## NbRh₃ [Pm3̄m], Al_Rh, 8.33% Al substitution
DFT-PBEsol results
DOS within ~0.4 eV of E_F: 0.528 states/eV per atom